1. Mo3Al8 in C2/m, Al-rich by 0.2 at.%, β = 101°: r²SCAN + transition-state theory with r²SCAN vibrations (remark: this method missed its lab check on diffusion in compounds; a lower path may exist; uses lower magnetic states in which it wasn't relaxed) activation energy for net-transport (non-tracer) diffusion of Mo along the c axis at 300 °C 4.85 eV, log10 of the mass-transport (non-tracer) diffusion coefficient of Mo along the c axis in cm²/s at 100 °C -66.1, log10 of the mass-transport (non-tracer) diffusion coefficient of Mo along the c axis in cm²/s at 300 °C -43.2, log10 of the mass-transport (non-tracer) diffusion coefficient of Mo along the c axis in cm²/s at 400 °C -36.9, D_0 of Mo for net transport (not tracer), ∥ c 0.3 cm²/s, c-axis diffusion activation volume of Mo for net transport, not tracer diffusion 0.97 atomic volumes
2. Mo5Si3 in I4/mcm, exactly stoichiometric: r²SCAN + transition-state theory with r²SCAN vibrations (remark: this method missed its lab check on diffusion in compounds; a lower path may exist) activation energy for net-transport (non-tracer) diffusion of Mo along the c axis at 300 °C 3.24 eV, log10 of the mass-transport (non-tracer) diffusion coefficient of Mo along the c axis in cm²/s at 100 °C -44.7, log10 of the mass-transport (non-tracer) diffusion coefficient of Mo along the c axis in cm²/s at 300 °C -29.4, log10 of the mass-transport (non-tracer) diffusion coefficient of Mo along the c axis in cm²/s at 400 °C -25.2, D_0 of Mo for net transport (not tracer), ∥ c 0.1 cm²/s, c-axis diffusion activation volume of Mo for net transport, not tracer diffusion 0.43 atomic volumes
3. Mo3Si in Pm-3n, 0.2 at% Si above stoichiometry: PBEsol + transition-state theory with r²SCAN vibrations (remark: the same calculation in r2SCAN missed its lab check on diffusion in compounds; a lower path may exist) activation energy for net-transport (not tracer) diffusion of Mo at 300 °C 3.02 eV, log10 D_Mo (cm²/s) at 100 °C, net transport, not tracer -43.6, log10 D_Mo (cm²/s) at 300 °C, net transport, not tracer -29.4, log10 D_Mo (cm²/s) at 400 °C, net transport, not tracer -25.4